{"compound": "Ba1 Cd2 Cu1 O4", "space_group": "Amm2", "method": "DFT (r2SCAN)", "remark": "doubtful: the cell and its end members may not have kept one structure", "energy of mixing from BaCu3O4 and BaCd3O4 in the Cmmm structure [meV/atom]": 84.07}